Crystal & Symmetry & System & Theory & Remark & Result \\
\hline
Cd6Se5Te & P3m1 & neutral Te-on-Se antisite (site 5 of 5), 36-atom cell, from the pure elements & optB86b-vdW & doubtful: it includes the strain energy of another functional's geometry & E$_{f}$ 0.53 eV \\
ZrSnSSe3 & Cm & sheet, 1 layer & PBE+D3(BJ) & - & ΔE$_{f}$ -0.80 eV atom⁻¹ \\
TiPt3Si4 & Pm & Ga substituting for Si (site 2 of 4), 1 in 16 & PET-OMat-S (machine-learned potential) & - & energy of substitution 0.07 eV \\
orthorhombic SnPb$_{3}$S$_{4}$ & Cmmm, no. 65 & - & DFT (PBEsol) & - & cell length a 8.294 Å; length of lattice vector b 11.72 Å; lattice constant c 4.145 Å \\
tetragonal CsRbAu$_{2}$ & P4/mmm, no. 123 & - & DFT (r2SCAN) & - & volumetric mass density 6.873 g/cm3; average nearest-neighbor distance 3.635 Å; average distance d$_{avg}$ from Cs to the 8 nearest atoms 3.635 Å; average distance d$_{avg}$ from Rb to the 8 nearest atoms 3.635 Å \\
monoclinic SrLaSi$_{4}$ & P2/c, no. 13 & - & rSCAN & - & density of electronic states g(E) within roughly 0.4 eV on either side of the Fermi level 0.346 states/eV per atom \\
tetragonal Sb$_{2}$OS$_{2}$ & P4/nmm, no. 129 & atomically thin sheet, 2 layers & DFT-LDA & - & EA 4.62 eV \\
trigonal CdPbSeTe (11$\bar{2}$0) & P3m1, no. 156 & 11.6 Å film & optB88-vdW & - & calculated minimum direct energy gap 1.418 eV \\
delta-WN (11$\bar{2}$0) & P$\bar{6}$m2, no. 187 & 8.6 Å film & DFT (PBE) & - & density of electronic states g(E) within roughly 0.2 eV on either side of the Fermi level 0.517 states/eV per atom \\
trigonal Ge$_{6}$Si$_{5}$C & P3m1, no. 156 & neutral germanium-on-silicon antisite defect (site 5 of 5), 36-atom cell, from the pure elements & DFT (PBEsol) & - & E$_{f}$ 0.05 eV \\
ilmenite-type MgSnO$_{3}$ (11$\bar{2}$0) & - & 5.2 Å film & PBE+D3 & - & ionisation energy 6.83 eV \\
rhombohedral BeZnSe$_{2}$ & R3m, no. 160 & neutral beryllium-on-zinc antisite defect, 28-atom cell, from the pure elements & PET-OMat-S (machine-learned potential) & - & E$_{f}$ -0.31 eV \\